Computed values

With DFT (r2SCAN), we obtain for Li2Ge3B12 [P42/mmc] a volume per atom of 9.6 Å3/atom.
Calculations on Ga₂CaSi₂As₂ [P3̄m1, No. 164] with HSE06, with r2SCAN's spin-orbit correction yield a calculated absorber energy bandgap (Eg) in the photodiode of 0.83 eV.
Calculations on CdYbCs₂F₆ [Fm3̄m, No. 225] with DFT (r2SCAN) yield a magnetic moment per atom of 0.00 Bohr magnetons per atom.
Calculations on NbTaBaSe₄ [Pbcm, No. 57] with hybrid DFT (HSE06) yield a magnetic moment per atom of 0.00 Bohr magnetons per atom.
Calculations on Zr4Mo3Re3Tc2 [R-3m] with Ziman's formula (on r2SCAN's electron-phonon coupling, with PBEsol's spin-orbit correction) yield a phonon-limited TCR at 300 K (r2SCAN, including any SOC correction) of 0.359 % per K.
Calculations on Pt₃PdSi₄S₄ [R3, No. 146] with hybrid DFT (HSE06) yield a calculated band gap of 1.64 eV.
With DFT (r2SCAN), we obtain for Tb2Fe12As7 [P-6] a ΔEf of -0.31 eV per atom.
With r2SCAN+rVV10, at 0 K, by one route, we obtain for Ge5P12Se5 [Pm] a spontaneous polarization Ps of 40.2 μC/cm².